ligand redistribution TaCl5(g) + SiH2I2(g) → TaCl4I(g) + SiH2ClI(g) by PBE0-D3(BJ)//ωB97X-D3(BJ) (remark: not checked against measurements) -> ΔH_rxn at 298 K 1.2 kJ/mol
gas-phase abstraction Mo(PhEt)2 + H → Mo(cyclo[C(CH2CH2)CHCHCHCHCH])(PhEt) + H2, PhEt: ethylbenzene by PW6B95-D3(BJ)//ωB97X-D3(BJ) (remark: the same calculation in ωB97M-V missed its lab check on transition metals' reaction enthalpies) -> ΔH_rxn at 298 K -12.3 kJ/mol
the gas-phase reaction Nb(CH3)3Cl2 → Nb(CH3)3Cl + Cl by r2SCAN+rVV10//PBE0-D3(BJ) (remark: not checked against measurements) -> enthalpy of reaction at 298 K 391.2 kJ/mol
gas-phase reaction SiH2Me2 + HF → SiH2MeF + CH4 by r2SCAN-D4//PBE0-D3(BJ) -> enthalpy of reaction at 298 K -141.2 kJ/mol
gas-phase reaction Al(CH3)3 + Si(OH)3(Si(OH)3) → Al(Si(OH)3)(CH3)2 + Si(OH)3(CH3), second reactant: a molecular model of an oxygen vacancy, which is an Si-Si bond; surface modeled: silica by ωB97M-V//ωB97X-D3(BJ) (remark: not checked against measurements; the pair has a much lower bound form, so the molecule may stay on the site instead) -> ΔH_rxn at 298 K -6.8 kJ/mol, reaction free energy ΔG at 100 °C and 1 bar -21.0 kJ/mol, reaction free energy ΔG at 200 °C and 1 bar -24.7 kJ/mol, reaction free energy ΔG at 300 °C and 1 bar -28.3 kJ/mol, reaction free energy ΔG at 400 °C and 1 bar -31.9 kJ/mol
reaction of WOCl4 with H2O2 to form WO(OOH)Cl3 and HCl in the gas phase by CCSD(T)//ωB97X-D3(BJ) (remark: the same calculation in ωB97M-V missed its lab check on transition metals' reaction enthalpies) -> ΔH_rxn at 298 K -20.2 kJ/mol
gas-phase reaction SiHMe3 + H2O → SiMe3(OH) + H2 by r2SCAN-D4//PBE0-D3(BJ) -> enthalpy of reaction at 298 K -95.7 kJ/mol
gas-phase reaction Ru(cyclo[CHCHCHCHN])(EtCp) + Si(OH)(NH2)3 → Ru(cyclo[CHCHCHCHN])(OSi(NH2)3) + EtCpH, second reactant: a molecular model of a silanol on nitride; surface modeled: silicon nitride; EtCpH: 1-ethylcyclopentadiene by PW6B95-D3(BJ)//ωB97X-D3(BJ) (remark: not checked against measurements; the new group bends back onto the metal, which a surface may not allow) -> ΔH_rxn at 298 K 202.4 kJ/mol